Computed values

Si5O4N4 (Pmc21), (100) surface; DFT-r2SCAN; surface energy: 2.38 J/m²
Ba4Sb2Te (Pnma), (100) surface; r²SCAN+rVV10 (remark: perhaps lowered by a distortion); surface energy: 0.48 J/m²
InGa4As5 (P21), (20-1) surface; r²SCAN+rVV10; surface energy: 0.71 J/m²
CdZn(NH2)F3 (Pmn21), (010) surface plane; DFT-r2SCAN; surface energy: 0.50 J/m²
GaAlO3 (P21/c), (210) surface plane; DFT-r2SCAN; surface energy: 1.62 J/m²
Cd14GeTe16 (Pmm2), (010) surface plane; r²SCAN+rVV10; surface energy: 0.38 J/m²
Hf4C3O2 (P-3m1), (0001) surface plane; DFT-r2SCAN; surface energy: 0.03 J/m²
MgMo3 (P4/nmm), (001) surface plane; DFT-r2SCAN; surface energy: 0.61 J/m²